Formula; Symmetry; Theory; Inverse range of the dielectric screening [Å⁻¹]
PbSn2O6; No. 136; a fit to the RPA's screening (on r2SCAN's bands); 1.37
CdCN2; No. 194; a fit to the RPA's screening (on r2SCAN's bands); 1.36
NaSiB3; No. 62; a fit to the RPA's screening (on r2SCAN's bands); 1.26
AlRhO3; No. 161; a fit to the RPA's screening (on r2SCAN's bands); 1.46
As2Te2Se; R-3m; a fit to the RPA's screening (on r2SCAN's bands); 1.21
Pb2TeI2; No. 166; a fit to the RPA's screening (on r2SCAN's bands); 1.11
LiSrVO4; I-4; a fit to the RPA's screening (on r2SCAN's bands); 1.37
AgInSe2; No. 26; a fit to the RPA's screening (on r2SCAN's bands); 1.17